HSE06+D3(BJ) gives C6H16ClN (P31c) (at 0.5 GPa) a theoretical lowest direct bandgap of 7.563 eV.